We ran DFT (PBEsol) on AlGa2P3 (No. 21) and found that its G_VRH is 50.26 GPa, its VRH-averaged elastic modulus E is 126.0 GPa, its Poisson's ratio (Voigt–Reuss–Hill average) is 0.254, its theoretical Vickers hardness (Hv, empirical model) is 7.590 GPa and its vL (polycrystal) is 6.554 km/s. We ran OFR2 on Au2GaSn2 (No. 36) and found that its near-Fermi-level density of states (DOS, window half-width ≈ 0.2 eV) is 0.262 states/eV per atom. When ScLaSe3 (P21/m) is calculated with hybrid DFT (HSE06), the effective mass of electrons is 0.79 m_e. We ran PET-OMat-S (machine-learned potential) on CoPd5Si3 (I-4m2) and found that its bulk modulus K is 157 GPa. We ran DFT (PBEsol) on TiMo5 (Cmmm) and found that its calculated electronic band gap is 0.0 eV. When Cd2O3Te2Zn3 (No. 1) is calculated with DFT (LDA) (remark: doubtful: it includes the strain energy of another functional's geometry), the ΔEf is -0.9 eV atom⁻¹. We ran DFT (r2SCAN) on V8O15 (P-1) and found that its calculated electronic band gap is 0.0 eV. We ran SOGGA11 on γ-MoNi3 (+2.4% biaxial strain in the (010) plane, other dimensions held) and found that its calculated electronic band gap is 0.0 eV. When GeHf2SiV2 (No. 107) is calculated with DFT (r2SCAN), the mean atomic volume is 16 Å³ per atom. When Fe3Mn5 (No. 65) is calculated with MEAM (force field), the mean atomic volume is 12 Å³ per atom. We ran DFT (PBEsol) on ScGaO3 (P63/mmc) (on the lattice of ScInO3) and found that its calculated minimum direct band gap is 1.422 eV. When a sheet of Mo2S2SeTe (+1.6% biaxial strain in its plane) is calculated with DFT (PBEsol) (remark: doubtful), the harmonic mean of the directional hole effective masses is 1.823 m_e. We ran AK13 on CdHg7S6Se2 (No. 156) and found that its calculated electronic band gap is 0.3 eV. We ran optB88-vdW on InGaP2 (P3m1) and found that its lowest zone-center optical phonon frequency (negative if imaginary) is 59.04 cm-1. We ran r2SCAN+rVV10 on Co2AuCuSn4 (P-3m1) and found that its mean atomic volume is 18 Å³ per atom. When Mn5Pt (No. 65) (+3.38% shear strain between [001] and [100]) is calculated with PET-OMat-S (machine-learned potential), the strain energy is 4.787 meV per atom and the shear stress τ is 3.603 GPa. We ran r2SCAN+rVV10 on SnHfSSe3 (Pm) and found that its average of the 6 shortest interatomic distances from the Hf site is 2.647 angstrom. We ran DFT (PBEsol) on TiWCo9Cu (R3m) (+0.75% uniaxial strain along [1-100]) and found that its mean atomic volume is 11 Å³ per atom. When CCdO3 (No. 167) (on the lattice of ZnCO3) is calculated with DFT (PBEsol), the lowest zone-center optical phonon frequency (negative if imaginary) is -144.6 cm-1, the average high-frequency dielectric constant is 3.525, the long-wavelength index of refraction (isotropic average) is 1.877 and the extraordinary minus ordinary refractive index is -0.247. In the lab, unstrained CCdO3 (calcite type, R-3c) shows a refractive index of 1.828 (at 589 nm, in the basal plane). When Cd2Pd2PtSe8 (No. 12) is calculated with rSCAN (remark: doubtful: it includes the strain energy of another functional's geometry), the ΔEf is -0.4 eV atom⁻¹. When cubic HOY (No. 216) is calculated with DFT (r2SCAN), the harmonic mean of the directional hole effective masses is 1.710 m_e. We ran SevenNet-0 (machine-learned potential) on Ba4O10Si3 (No. 139) and found that its lowest zone-center optical phonon frequency (negative if imaginary) is -354.5 cm-1. We ran hybrid DFT (HSE06) on HgTe (No. 136) and found that its calculated electronic band gap is 0.0 eV. Measurements on HgTe (zincblende, F-43m) find a band gap of 0.0 eV (298 K, zero-gap, direct). When Hg2MgSe4Zn (No. 40) is calculated with DFT (r2SCAN), the harmonic mean of the directional hole effective masses is 0.237 m_e. When GaLaPdSi (No. 63) is calculated with DFT (PBEsol), the near-Fermi-level density of states (DOS, window half-width ≈ 0.2 eV) is 0.525 states/eV per atom, the G_VRH is 50.33 GPa, the VRH-averaged elastic modulus E is 129.4 GPa, the Poisson's ratio (Voigt–Reuss–Hill average) is 0.285, the vL (polycrystal) is 4.857 km/s and the transverse wave speed cT in a polycrystalline solid is 2.661 km/s. When Ca6TaSO7 (F-43m) is calculated with DFT (r2SCAN), the mean atomic volume is 16 Å³ per atom. When SnTi3 (No. 221) is calculated with rSCAN, the near-Fermi-level density of states (DOS, window half-width ≈ 0.2 eV) is 1.235 states/eV per atom. We ran PBEsol+SOC on Ni2Pd3RuSi3 (No. 38) and found that its near-Fermi-level density of states (DOS, window half-width ≈ 0.2 eV) is 0.500 states/eV per atom. When FeGe2ScTa (No. 12) is calculated with r2SCAN+rVV10, the mean atomic volume is 16 Å³ per atom. When 1T-PtS2 (+1.12% shear strain between [1-100] and [0001]) is calculated with vdW-DF-cx (remark: doubtful: it relaxed to a cell whose proportions differ from the given one's by over 8%), the strain energy is 0.336 meV per atom and the shear stress τ is 0.557 GPa. When Bi2Ge3Te6 (No. 166) is calculated with vdW-DF3-opt2, the harmonic mean of the directional hole effective masses is 0.125 m_e. When Cu2S4SnZn (No. 40) (+0.8% uniaxial strain along [100]) is calculated with DFT (r2SCAN), the near-Fermi-level density of states (DOS, window half-width ≈ 0.4 eV) is 0.277 states/eV per atom, the strain energy is 0.290 meV per atom and the applied uniaxial stress (σ > 0 for tension) is 0.473 GPa.